DFT results

Crystal; System; Theory; Remark; Result
polar Pca2₁ phase of Hf0.5Zr0.5O2 with 9.38 cat.% Sc and 9.38 cat.% V; mechanically free, single Hf13Zr13Sc3V3O64 SQS, monodomain, long axis as 1, polarization as 3, sign of P taken from the fluorite reference; r2SCAN meta-GGA; not checked against measurements; "piezoelectric coefficient e31 -1.40 C m⁻²; piezoelectric coefficient e32 -0.89 C m⁻²; piezoelectric coefficient e15 -0.47 C m⁻²; piezoelectric coefficient e24 0.39 C m⁻²"
wurtzite ZnO co-doped with Na (16.7% of cation sites) and Y (16.7% of cation sites); σ = 0, monodomain, single SQS configuration, Zn32Na8Y8O48; DFT-LDA; not checked against measurements; "piezoelectric coefficient e31 -0.64 C m⁻²; piezoelectric coefficient e15 -0.51 C m⁻²; e31,f piezoelectric coefficient of a substrate-clamped film -1.50 C m⁻²"